Q: What does r2SCAN give for Al3BN4 [P-43m] (-0.5% biaxial strain in the (110) plane)?
A: The volume is 9.1 Å³/atom.

Q: What does r2SCAN give for LiTaN2 [#122] (on the lattice of LiVN2)?
A: The lowest optical phonon at the zone centre (negative if imaginary) is 190.9 cm⁻¹, the mean electronic relative permittivity is 6.122, the long-wavelength refractive index (mean over directions) is 2.474 and the birefringence (extraordinary less ordinary index) is 0.153.

Q: What does PBEsol give for Cd2HgZn2Te5 [#160] (remark: doubtful: the gap is so narrow that the bands may be inverted)?
A: The hole mass (harmonic mean over directions) is 0.092 m_e.

Task: estimate the PET-MAD-S 1.6+D3(BJ) (machine-learned potential) result for Al3P2Sb [#115].
Answer: energy of formation -0.50 eV/atom